Compound & Symmetry & Case & Functional & ⁶⁹Ga nuclear quadrupole coupling eQV_zz/h [MHz] & Site spin magnetisation (Voronoi-cell integration) [electrons] \\
\hline
wurtzite GaN & P63mc & Al on Ga's site next to Cd on Ga's site, charge 0, spin 1/2, about Cs symmetry, nucleus: Ga with 4 N at 1.93 to 1.95 Å, 1.94 Å from the atom with the most spin, mean of 2 alike & DD-PBE0 on HSE06 geometries & 10.7 & -0.005 \\
beta-gallium sesquioxide & - & Ti-H pair (Ti_Ga–H_i), charge +1, spin 1/2, on the Ga site with 6 O at a mean 2.00 Å, about C1 symmetry, nucleus: Ga with 6 O at 1.92 to 2.13 Å, 3.19 Å from the atom with the most spin & r²SCAN on HSE06 geometries & 18.7 & 0.005 \\